DFT results

compound & symmetry & system & theory & remark & result \\
\hline
Pt$_3$TeS$_2$Se$_3$ & P3m1, #156 & neutral vacancy on the Se sublattice (site 1 of 3), 36-atom cell & HSE06+D3(BJ) & - & DOS near E$_F$ (about ±0.4 eV) 0.163 states/eV per atom \\
Mn4AlC2As & P-6m2 & (11-20) surface, 4.4 Å film & PBEsol & - & calculated bandgap 0.0 eV \\
YAu8Al2 & C2/m & (110) surface, 8.1 Å film & r²SCAN & - & DOS near E$_F$ (about ±0.2 eV) 0.312 states/eV per atom \\
YAlSi2 & P-3m1 & (10-11) surface, 10.1 Å film & HSE06 & doubtful: it includes the strain energy of another functional's geometry & γ$_{surf}$ 1.5 J/m2 \\
Mg2Zn3SSe4 & P1 & - & PBEsol & - & m$_e$* 0.15 m₀ \\
Hf$_2$CN(110) surface & P4/nmm, #129 & 6.8 Å film & AM05 & - & E$_{vac}$ − E$_F$ 2.7 eV \\
PdTiMg & P4/nmm, #129 & neutral antisite Pd on the Ti sublattice, 54-atom cell & HSE03 & - & DOS near E$_F$ (about ±0.4 eV) 0.446 states/eV per atom \\
Hf4SSe3Te4 & Pm & neutral S-on-Te antisite (site 4 of 4), 24-atom cell, from the pure elements & SevenNet-0+D3(BJ) (machine-learned potential) & - & ΔE$_f$ -1.2 eV \\
Mg7In2 & P-31m & (11-20) surface, 11.0 Å film & PBEsol & - & γ$_{surf}$ 0.7 J/m2 \\
Ga$_4$Cu$_4$Sr(100) surface & I4/m, #87 & 8.3 Å film & PET-OMat-S (machine-learned potential) & - & γ$_{surf}$ 0.8 J/m2 \\
Pt7Ag & Fm-3m & neutral Ag vacancy, 32-atom cell, Pt-rich & PET-OMAD-S (machine-learned potential) & - & ΔE$_f$ 0.6 eV \\
MnBaAs$_2$O$_8$(100) surface & C2/m, #12 & 4.0 Å film & r²SCAN+rVV10 & not the ground state & maximum local spin moment 1.410 μ_B \\